Crystal  Symmetry  Functional  Result
Y3Rh2Sn3  P-62m  DFT (r2SCAN)  yttrium electric field gradient (Vzz) 6.39 ×10²¹ V/m²; EFG asymmetry (Y) 0.16; rhodium electric field gradient (Vzz) 13.5 ×10²¹ V/m²; EFG asymmetry (Rh) 0.00; tin electric field gradient (Vzz) -15.6 ×10²¹ V/m²; EFG asymmetry (Sn) 0.08
Ni3MgLa2P4  P-4m2  DFT (r2SCAN)  lanthanum electric field gradient (Vzz) -1.96 ×10²¹ V/m²; EFG asymmetry (La) 0.88; absolute value of eQV_zz/h at the lanthanum nucleus 9.76 MHz; frequency of the uppermost La NQR line 1.92 MHz; magnesium electric field gradient (Vzz) 0.08 ×10²¹ V/m²; EFG asymmetry (Mg) 0.00
AlGa2MgSr  I-4m2  DFT (r2SCAN)  aluminum electric field gradient (Vzz) -0.73 ×10²¹ V/m²; EFG asymmetry (Al) 0.00; absolute value of eQV_zz/h at the aluminum nucleus 2.58 MHz; frequency of the uppermost Al NQR line 0.774 MHz
InZn2F8  P-1  r²SCAN+rVV10  zinc electric field gradient (Vzz) 2.81 ×10²¹ V/m²; EFG asymmetry (Zn) 0.97; absolute value of eQV_zz/h at the zinc nucleus 8.28 MHz; frequency of the uppermost Zn NQR line 2.20 MHz; indium electric field gradient (Vzz) -5.97 ×10²¹ V/m²; EFG asymmetry (In) 0.96